* Mg at the coincidence interface of Rh(111) with N-terminated TiN(111), one solute atom per 1.00 nm², matched at 16:13 surface cells, rotated by 13.9°, TiN strained by -0.4% and -0.4%: RPBE (remark: the same calculation in r2SCAN missed its lab check; an idealized interface, with no sites tried inside the TiN) ΔW_sep per solute atom (Rice-Wang), solute on the Rh fracture surface, negative for embrittlement 0.41 eV
* a shorted capacitor of polar (Pca21) HfO2 (001) between Mo-ended MoN(0001) electrodes, 8 cation planes thick, NiAs-type MoN strained to fit the film, abrupt single-domain model, polarization counted from cubic fluorite: LDA on r2SCAN+rVV10 geometries (remark: the same calculation in r2SCAN+rVV10 missed its lab check; the electrode is strained by up to 5.7%; includes any change in the interface's bonding) n-type SBH difference between polarization states (away from minus toward the electrode) -0.62 eV
* gas-phase oxidative addition NbCp(CO)3 + SiH2Cl2 → Nb(SiH2Cl)CpCl(CO)3: ωB97X-D3(BJ) entropy of reaction at 298 K and 1 bar -182.0 J/(mol K), zero-point energy correction to the reaction enthalpy 4.6 kJ/mol
* the reaction MoH2(EtCp)2* → MoH(EtCp)2* + H* on Mo(110) precovered with 9.1 H per nm², 1.75 nm² cell: rev-vdW-DF2 Mo-H bond length in the transition state (breaking bond) 2.48 Å, rigid-slab imaginary frequency at the first-order saddle point, given as a positive number 129 1/cm, net Bader charge on the adsorbate in the activated complex -1.56 e, zero-point energy correction to the forward activation energy -0.07 eV
* Ag at the coincidence interface of Mo(110) with two sheets of graphene, one solute atom per 1.12 nm², matched at 16:22 surface cells, rotated by 6.2°, graphene strained by -0.1% and -2.6%: r2SCAN+rVV10 (remark: not checked against measurements; an idealized interface, with no sites tried inside the graphene) free-surface segregation energy of a substitutional solute in molybdenum, segregated to the Mo fracture surface (negative if bound) -1.88 eV
* bulk solid SnF4 (I4/mmm), etch reaction SnF4(s) + 3 Hdmae(g) → SnF(dmae)3(g) + 3 HF(g) (dmae = 2-dimethylaminoethoxide): RPBE//r2SCAN+rVV10 (remark: only r2SCAN+rVV10 has a lab check's verdict) overall reaction energy per atom removed 0.98 eV
* decomposition of adsorbed Rh(cyclo[C(CHCH3)CHCHCHCH])(1,5-cyclooctadiene) to adsorbed Rh(1,5-cyclooctadiene) and adsorbed cyclo[C(CHCH3)CHCHCHCH] on the (211) surface of rhodium, cod: 1,5-cyclooctadiene: r2SCAN+rVV10//rev-vdW-DF2 (remark: the same calculation in rev-vdW-DF2 missed its lab check; a bond is so stretched that an adsorbate may be little more than its pieces; an adsorbate's ring lies on the surface, and has nearly left its metal; the slab's lower magnetic state isn't used) activation energy from the adsorbed reactant 0.28 eV
* hydroxylated monoclinic ZrO2(-111) surface with a bridging OH density of 4.5 nm⁻², reaction O-H* + TaCl5 → O-TaCl4* + HCl (first ligand exchange), 1.33 nm² cell: ωB97M-V//r2SCAN+rVV10 (remark: not checked against measurements) energy change on going from the separated reactants to the separated products -2.70 eV, energy change from the separated reactants to the separated products, at the energetically preferred site found -2.92 eV
* gas-phase ion-pair formation e⁻ + La(NH2)(NEtMe)2 → La(NEtMe)2⁺ (rearranged) + NH2⁻ + e⁻: PBE0-D3(BJ)//ωB97X-D3(BJ) (remark: not checked against measurements) 0 K thermochemical threshold energy 7.79 eV
* dissociation of adsorbed CHCHCCHCHCHC into adsorbed CHCCHCHCHC and CH on Ni/Si-terminated NiSi(010) (lattice parameters b < a < c): rev-vdW-DF2 (remark: this method missed its lab check; the surface itself rearranges; the barrier may be too low, as DFT didn't follow the whole path) activation energy from the adsorbed reactant 1.33 eV
* low-cristobalite SiO2(101) (single-silanol coverage: 4.9 nm⁻²), band of the O-C stretch of CH3 bonded to O (the higher in wavenumber of 2 such; 2 modes per cell) at the reacting site after the step Hf-O-H* + Ti(OMe)4 → Hf-O-Ti(OMe)3* + MeOH (earlier: HfCl4 binds at O-H and loses Cl as HCl, then H2O replaces the grafted group's Cl with OH, releasing HCl (three times)), 1.6 nm² cell: r2SCAN+rVV10 (remark: such values missed their lab check in r2SCAN+rVV10; the product may have lower forms) harmonic vibrational frequency (intensity-weighted average) 1159 1/cm, harmonic frequency of the deuterated isotopologue (D replacing H) 1157 1/cm
* one H2 molecule on free-standing graphene with a divacancy whose 4 rim atoms each carry one H, in its physisorption well: r2SCAN+rVV10 intramolecular H–H distance 0.744 Å, maximum atomic displacement Δr_max within the membrane 0.01 Å, total m_spin 0.00 μ_B
* monoclinic HfO2 (P21/c), S on O's site next to Si on Hf's site, charge +1, spin 1/2, on the O site with 4 Hf at a mean 2.20 Å, about C1 symmetry, nucleus: O with 3 Hf at 2.04 to 2.14 Å, 5.04 Å from the atom with the most spin: DD-PBE0 on HSE06 geometries (remark: this charge is never the stable one) ¹⁷O A_iso -3.35 MHz, anisotropic ¹⁷O hyperfine coupling constant b (A∥ = a + 2b) -3.18 MHz, ¹⁷O nuclear quadrupole coupling e²Qq/h 0.74 MHz, integrated spin magnetization in the atom's Voronoi volume 0.018 electrons
* beta-Ga2O3, Rh_Ga center, on the Ga site with 6 O neighbours at a mean 2.00 Å, net spin 1 μB at charge +1 and 0 μB at charge 0: r2SCAN (remark: the host also self-traps holes; such barriers missed their lab check, and real ones can be far lower) Marcus hole-capture barrier, q = 0 0.03 eV
* RuSi (Pm-3m), in tension along [221], other stresses relaxed: r2SCAN (remark: past the first instability in r2SCAN) min. Ru-Si distance at max. stress (neighbors defined at zero strain) 2.45 Å, length of the longest original Ru–Si bond at the stress maximum 3.11 Å, shortest Ru–Ru bond length at peak stress among bonds present in the unstrained crystal 2.99 Å, longest Ru–Ru bond length at peak stress (bonds as defined in the unstrained crystal) 3.09 Å, shortest Si–Si bond length at peak stress among bonds present in the unstrained crystal 2.99 Å, longest Si–Si bond length at peak stress (bonds as defined in the unstrained crystal) 3.09 Å
* Sn diffusion along the (11-21)[1-100] symmetric tilt grain boundary in hcp Ru: PBEsol (remark: the same calculation in r2SCAN missed its lab check) activation energy for migration of the Sn–vacancy pair on Ru sites along [1-100] 1.96 eV, activation energy for migration of the Sn–vacancy pair on Ru sites along [11-2-6] 1.96 eV
* wurtzite AlN (P63mc), B on Al's site next to Si on Al's site, charge 0, spin 1/2, about C1 symmetry, nucleus: Al with 4 N at 1.88 to 1.93 Å, 2.48 Å from the atom with the most spin: HSE06 (remark: the isotropic part lacks core polarization) ²⁷Al isotropic hyperfine coupling constant -11.1 MHz, ²⁷Al anisotropic hyperfine constant b (A∥ = a + 2b) 5.70 MHz
* amorphous mixed oxide of indium, gallium and zinc in the atomic proportions 5:1:6, Zn atom (bonded to 5 O; 3.19 Å from the defect) at interstitial H (charge +1; as a hydroxyl; nearest metals In at 2.6 Å, In at 2.6 Å, Zn at 2.7 Å, Zn at 2.7 Å and In at 3.0 Å): r2SCAN (remark: not checked against measurements; a learned potential made the glass; without the cell's charged background, about 0.2 eV higher per unit of positive charge; with the core hole its sign may differ) Zn 1s BE shift (initial state only) vs. mean Zn BE of the defect-free film -0.03 eV, Zn 1s BE shift (initial state only, same atom, defective minus pristine) -0.12 eV
* HfZrO4 (Pc), Ti_Hf-H_i associate, polar orthorhombic phase, Hf and Zr in alternate (001) planes, charge 0, C1 symmetry, local vibrational mode: the highest of 3, mainly a stretch of O-H: PBEsol at r2SCAN's lattice harmonic vibrational wavenumber 3426 1/cm
* gas-phase dissociative electron attachment e⁻ + ScCl2(NEt2) → ScCl2 + NEt2⁻: B2GP-PLYP-D3(BJ)//ωB97X-D3(BJ) (remark: not checked against measurements) 0 K thermochemical threshold energy 3.48 eV
* Al,Gd-codoped polar orthorhombic (Pca2_1) Hf0.5Zr0.5O2 with Al on 3.12% and Gd on 3.12% of the cation sites and compensating vacancies on 1.56% of the O sites, stress-free, one quasi-random Hf15Zr15AlGdO63 cell: r2SCAN+rVV10 average AIM (Bader) charge of Al 2.58 e, average AIM (Bader) charge of Hf 2.73 e, average AIM (Bader) charge of Zr 2.69 e, average AIM (Bader) charge of Gd 2.21 e, average AIM (Bader) charge of O -1.36 e
* HfN(100) surface carrying 2.5 adsorbed fluorine atoms per nm², with no adsorbates beforehand, 0.81 nm² cell: r2SCAN+rVV10 work function Φ 3.68 eV, shift in work function (ΔΦ) caused by the surface modification 1.23 eV
* gallium zinc oxide (amorphous, 1 Ga per 1 Zn), O atom (neighbours Zn at 1.88 Å (which has 4 O), Zn at 1.96 Å (4 O), Zn at 1.97 Å (4 O), Zn at 2.04 Å (3 O); 3.03 Å from the defect) at interstitial H (charge -1; as H on metal; nearest metals Zn at 1.6 Å, Ga at 2.1 Å, Ga at 2.4 Å, Zn at 3.0 Å and Zn at 3.1 Å): LAK on r2SCAN geometries (remark: such values missed their lab check; a learned potential made the glass; usually not the lowest form at this charge) ¹⁷O quadrupole coupling C_Q (eQV_zz/h) -1.75 MHz, η (EFG) 0.53
* Si, Se_Si-Cl_i associate, in its lowest form at each charge: DD-r2SCAN lowest eigenvalue of the elastic dipole tensor in charge state +1, with the Fermi level at the VBM (positive for lattice expansion) 4.3 eV, middle eigenvalue of the elastic dipole tensor, charge state +1, EF at the valence band maximum (positive for lattice expansion) 6.0 eV, maximum eigenvalue of the elastic dipole tensor Pij for q = +1 and EF = E_VBM (positive = expansive) 33.8 eV